Simulation summary

Crystal	System	Functional	Remark	C_Q(¹⁷O) [MHz]	Electric-field-gradient (EFG) asymmetry η
low-density amorphous InGaZnO4 (5.24 g/cm³)	O atom (neighbours Ga at 1.85 Å (which has 4 O), Zn at 1.94 Å (4 O), In at 2.15 Å (4 O); 2.47 Å from the defect) at an O vacancy (charge +2; the missing O was bonded to 1 In, 1 Ga and 1 Zn; nearest metals In at 2.3 Å, Zn at 2.4 Å, Ga at 2.8 Å, In at 3.1 Å and Ga at 3.4 Å)	r2SCAN	such values missed their lab check; a learned potential made the glass	4.79	0.61